Calculated properties

When Au at the Mo(110)/bcc Ta(110) coincidence interface (one solute atom per 0.63 nm², matched at 9:8 surface cells, rotated by 19.5°, Ta strained by 1.1% and 1.1%) is calculated with RPBE (remark: the same calculation in r2SCAN missed its lab check; an idealized interface, with no sites tried inside the Ta; an atom of the conductor has entered the other material), the solute-induced change in the work of separation per solute atom in the Rice-Wang model, solute on the Ta side after fracture (negative = embrittling) is -2.56 eV. We ran HSE06 ΔSCF on r2SCAN+rVV10 geometries on a surface Hf atom (bonded to 5 O and 2 F, and to O of the adsorbate; 1.3 Å below the adsorbate-free surface's top heavy atom) beside intact adsorbed H2O2 on fluorinated monoclinic HfO2(001), with 7.6 bridging F per nm² (coverage 0.95 per nm²) (remark: its lab check passed, but had no case like this; one of several forms of this termination; the surface is metastable, as it has a lower form; its calibration, in a metal, may not carry over; less sure for a transition metal in a compound) and found that its binding energy E_b of the hafnium 4f7/2 level with respect to the vacuum level of the surface without adsorbates (calibrated to one measured line) is 23.14 eV. When one impact of a neutral 25 eV Ar atom on Mo(110) without adsorbates (incident along the normal, aimed at a point 0.1 Å from the highest Mo atom, on a line that passes 0.10 Å from Mo at the top and 1.47 Å from Mo 2.1 Å below the top, slab at 0 K, depths below the host's highest atom, negative above it) is calculated with r2SCAN molecular dynamics (remark: one trajectory, not a mean), the slab kinetic energy at 41.7 fs is 14.60 eV, the slab kinetic energy at 53.7 fs is 9.70 eV, the slab kinetic energy at 65.3 fs is 10.60 eV, the slab kinetic energy at 76.8 fs is 8.35 eV, the slab kinetic energy at 120.3 fs is 4.01 eV and the slab kinetic energy at 330.8 fs is 4.73 eV. When one impact of a neutral 15 eV Ar atom on clean (100) surface of MgO (incident along the normal, aimed at a point 0.1 Å from the highest Mg atom, on a line that passes 0.10 Å from Mg at the top and 0.09 Å from O 2.1 Å below the top, slab at 0 K, depths below the host's highest atom, negative above it) is calculated with r2SCAN molecular dynamics (remark: one trajectory, not a mean), the projectile nearest-neighbour distance after 1.3 fs is 4.08 Å, the projectile nearest-neighbour distance after 8.9 fs is 3.43 Å, the projectile nearest-neighbour distance after 16.5 fs is 2.78 Å, the projectile nearest-neighbour distance after 24.2 fs is 2.13 Å, the projectile nearest-neighbour distance after 34.6 fs is 1.63 Å and the projectile nearest-neighbour distance after 75.4 fs is 2.22 Å. When the band of the antisymmetric N-H stretch of weakly hydrogen-bonded NH2 bonded to Si (2 modes per cell) at the reacting site after the step N-H* + Mo(NtBu)2(NMe2)2 → N-Mo(NtBu)2(NMe2)* + HNMe2 on (0001)-oriented β-Si3N4 with 6.0 NH2 and 6.0 NH surface species per nm² (1.5 nm² cell) is calculated with r2SCAN+rVV10 (remark: not checked against measurements; the product may have lower forms), the integrated IR absorption intensity per cell, polarised along the surface normal is 19 km/mol. When Sb migration by the vacancy mechanism in ZrSi2 (space group Cmcm) (on Si's site, paired with a vacancy of Si, axes c < a < b) is calculated with PBEsol on r2SCAN geometries (remark: not checked against measurements), the solute–vacancy binding energy (positive = attractive) is 0.23 eV. We ran rev-vdW-DF2 on the reaction HfCp2(NH)* + H* → HfCp(NH)* + CpH* on Hf/N-terminated HfN(100) (remark: this method puts whole depositions too far uphill; an adsorbate's ring lies on the surface, and has nearly left its metal) and found that its ΔE_rxn (species adsorbed separately) is 0.40 eV. We ran transition-state theory on r2SCAN+rVV10 on the reaction O-Mn(C5H5)* + N2H4 → O-Mn(NHNH2)* + CpH (co-reactant's ligand exchange; following O-H* + MnCp2 → O-Mn(C5H5)* + CpH; the grafted Mn is bonded to one O and one OH of the surface) on SiO2(101) surface (α-cristobalite) bearing 4.9 OH/nm² as single silanols (1.63 nm² cell) (remark: this method missed its lab check on barriers; the products lie above the transition state; the reference surface isn't in its lowest form) and found that its decadic logarithm of the rate per available site in 1/s, from the gas phase over the barrier, at 1 Torr and 200 °C is 1.8, its decadic logarithm of the rate per available site in 1/s, from the gas phase over the barrier, at 1 Torr and 300 °C is 1.6, its decadic logarithm of the rate per available site in 1/s, from the gas phase over the barrier, at 1 Torr and 400 °C is 1.5, its log10[k(100 °C)/s⁻¹], starting from the adsorbed state is 0.2, its log10[k(200 °C)/s⁻¹], starting from the adsorbed state is 2.8 and its log10[k(300 °C)/s⁻¹], starting from the adsorbed state is 4.4. We ran r2SCAN ΔSCF on an O atom (of a hydroxyl; neighbours In at 2.26 Å (which has 6 O), In at 2.32 Å (6 O); H at 0.973 Å; 0.97 Å from the defect) at interstitial H (charge +1; as a hydroxyl; nearest metals In at 2.5 Å, Ga at 2.6 Å, In at 2.6 Å, Ga at 2.8 Å and In at 2.8 Å) in amorphous In-Ga oxide (In:Ga = 2:1) (remark: a learned potential made the glass; without the cell's charged background, about 0.2 eV higher per unit of positive charge) and found that its O 1s core-level binding energy shift relative to the O average in the defect-free film is 1.23 eV. We ran r2SCAN on HSE06 geometries on the complex formed by zinc substituting for gallium and titanium substituting for gallium (Zn_Ga–Ti_Ga) in β-Ga2O3 (space group C2/m, No. 12) (charge +1, spin 1/2, on the Ga site with 4 O at a mean 1.84 Å and the Ga site with 6 O at a mean 2.00 Å, about C1 symmetry, nucleus: Ga with 4 O at 1.82 to 1.87 Å, 3.24 Å from the atom with the most spin) (remark: the sign means little, as η is near 1) and found that its ⁶⁹Ga nuclear quadrupole coupling eQV_zz/h is 18.2 MHz. We ran r2SCAN-D4//ωB97X-D3(BJ) on the product complex (PC) for the ligand exchange Ti(CH3)F3(g) + Al(CH3)3(g) → Ti(CH3)2F2(g) + Al(CH3)2F(g) (singlet) (remark: not checked against measurements) and found that its ΔH(298 K) relative to separated reactants is -114.7 kJ mol⁻¹. When thermal ALD of W on W(110) from WCl6, then CH3OH (doses: 10 Pa for 2 s then 100 Pa for 10 s, with 5 s purges) is calculated with a mean-field microkinetic model on rev-vdW-DF2 (worse than guessing on published processes) (remark: this model missed its lab check; saturation is unsure, as dense layers rebuild the surface; no growth of W; that may be false, as this functional puts deposition too far uphill), the net areal density of W atoms added per cycle at 300 °C is 0.00 atoms/nm². We ran r2SCAN on r2SCAN+rVV10 geometries on an O atom (in HO2; bonded to H and O, and to In of the surface) of the adsorbed product of the step OH* + H2O2 → OOH* + H2O on hydroxylated bixbyite In2O3(111), with 3.4 bridging OH per nm² (coverage 0.56 per nm²) (remark: the product may have lower forms) and found that its ground-state Bader charge of O is -0.72 e. We ran HISS on boron substituting for silicon (B_Si) in zircon-type HfSiO4 (net spin 2 μB at charge +1 and 1 μB at charge 0) (remark: the same atoms are lower as another defect; such values missed their lab check) and found that its relaxation energy in charge state +1, from the equilibrium geometry of charge state 0 is 1.58 eV, its Huang–Rhys factor S for relaxation in charge state +1 from the geometry of charge state 0 is 36, its 1D effective phonon energy ħΩ, charge +1, +1/0 CCD is 38 meV, its relaxation energy in charge state 0, from the equilibrium geometry of charge state +1 is 1.66 eV, its Huang–Rhys factor S for relaxation in charge state 0 from the geometry of charge state +1 is 43 and its 1D effective phonon energy ħΩ, charge 0, +1/0 CCD is 34 meV. When a Zn atom (neighbours O at 1.89, 2.00, 2.23 and 2.30 Å; H at 1.74 Å; nearest metal In at 3.11 Å; 1.74 Å from the defect) at an O vacancy holding one H (charge +1; as H on metal; the missing O was bonded to 4 In and 1 Zn; nearest metals Zn at 2.1 Å, In at 2.3 Å, In at 2.3 Å, In at 2.5 Å and In at 2.7 Å) in indium zinc oxide (amorphous, 2 In per 1 Zn) is calculated with r2SCAN (remark: such values missed their lab check; a learned potential made the glass), the electric quadrupole interaction constant C_Q(⁶⁷Zn) is -27.2 MHz and the η_Q is 0.64. When the reaction Sn (adatom) + Si (top layer) → Sn (top layer) + Si (adatom) (an adatom's exchange into the top layer) on clean Si(001)-2x1 with its in-plane lattice constant changed by +1.5% (2.44 nm² cell) is calculated with transition-state theory on HSE06-D3(BJ)//r2SCAN+rVV10 (remark: not checked against measurements; a higher saddle may lie on the way; its electronic state is in doubt), the log10[k(400 °C)/s⁻¹] is 3.2, the log10[k(600 °C)/s⁻¹] is 5.4, the log10[k(800 °C)/s⁻¹] is 6.8 and the log10[k(1000 °C)/s⁻¹] is 7.7. When the complex formed by nitrogen substituting for carbon and nitrogen substituting for carbon (N_C–N_C) in 4H-SiC (4H polytype, charge 0, on the C site with 4 Si at 1.89 Å and the C site with 4 Si at 1.88 to 1.90 Å, atom: N with 4 Si at 1.82 to 2.02 Å, part of the defect) is calculated with r2SCAN, the ground-state Bader charge of N is -2.32 e. When the etch step (*Ge)2(*SiH)Ge• + CF4(g) → (*Ge)2(*SiH)GeF + CF3(g) (the dangling bond taking F from CF4) on (2×1) Si0.5Ge0.5(100) with one hydrogen atom chemisorbed on each atom of the surface dimers (1.22 nm² cell) is calculated with HSE06-D3(BJ)//r2SCAN+rVV10 with a ωB97M-V cluster correction (remark: not checked against measurements; one random arrangement of the alloy), the energy change on adsorption of the intact reactant (negative if bound) is -0.15 eV, the relative energy of the separated products (separated reactants = 0) is 0.82 eV, the reaction energy from separated reactants to adsorbed products is 0.64 eV and the desorption energy E_des of the volatile product is 0.18 eV. We ran r2SCAN on HSE06 geometries on tantalum substituting for hafnium (Ta_Hf) in ordered Hf0.5Zr0.5O2 (space group Pc, No. 7) (polar orthorhombic phase, Hf and Zr in alternate (001) planes, charge 0, spin 1/2, about C1 symmetry, nucleus: O with 1 Ta at 2.04 Å, 1 Zr at 2.14 Å and 1 Hf at 2.15 Å, 2.04 Å from the atom with the most spin) (remark: in a test radical the isotropic part was over 25% off the all-electron value) and found that its ¹⁷O isotropic hyperfine coupling constant is 0.01 MHz and its A_dip(¹⁷O) (A∥ = A_iso + 2A_dip) is -3.21 MHz. We ran binary-encounter-Bethe (BEB) theory on Hartree-Fock orbitals with an ωB97M-V threshold on gaseous SiBr(NMe2) (name: bromo(dimethylamido)silicon) (remark: this method missed its lab check) and found that its total electron ionization (EI) cross-section maximum is 14.7 Å². We ran r2SCAN+rVV10//rev-vdW-DF2 on the reaction SiH3N(CH3)2* → N(CH3)2* + SiH3* on Ru/Si-terminated CsCl-type RuSi(110) precovered with 3.1 PF3 per nm² (0.97 nm² cell) (remark: the same calculation in rev-vdW-DF2 missed its lab check on clean surfaces' barriers; the surface itself rearranges; no saddle was found on the path) and found that its energy barrier of the proposed pathway from the adsorbed reactant is 0.97 eV, its maximum energy along the proposed reaction path, relative to the gas-phase reactant is -0.75 eV and its change in energy of the proposed path's highest point on going from the clean to the covered surface, both measured from the gas is 0.42 eV. We ran r2SCAN on HSE06 geometries on nitrogen substituting for oxygen (N_O) in zircon (ZrSiO4) (charge +3, spin 1, about C1 symmetry, nucleus: O with 1 Si at 1.63 Å and 2 Zr at 2.12 to 2.35 Å, 2.7 Å from the atom with the most spin) (remark: this charge is never the stable one; a lower, rearranged state exists; in a test radical the isotropic part was over 25% off the all-electron value) and found that its ¹⁷O isotropic hyperfine coupling constant is -5.22 MHz and its A_dip(¹⁷O) (A∥ = A_iso + 2A_dip) is -2.54 MHz. We ran r2SCAN+rVV10 on a hexagonal wurtzite Zn0.67Mg0.33O(0001) slab between the Ti-terminated (111) surfaces of two TiC electrodes shorted together (8 cation planes thick, ordered alloy with zigzag chains of the rarer cation, rock-salt TiC strained to fit the film, single domain, planes counted from the interface that the polarization points away from) (remark: not checked against measurements; the electrode is strained by up to 6.1%; an interface reacted) and found that its average Bader charge of the cations in cation plane 1 is 1.38 e, its average Bader charge of the cations in cation plane 2 is 1.39 e, its average Bader charge of the cations in cation plane 3 is 1.40 e, its average Bader charge of the cations in cation plane 4 is 1.40 e, its average Bader charge of the cations in cation plane 5 is 1.41 e and its average Bader charge of the cations in cation plane 6 is 1.40 e. We ran r2SCAN on the bound B–vacancy pair, with the vacancy on the Ru site, in tetragonal Al3 Ru2 (space group I4/mmm, No. 139) (B next to 4 Ru and 1 Al, one Al atom moved from its own site to a site of Ru) (remark: rough, from a coarse k-mesh) and found that its relaxation volume is 0.3 Å³.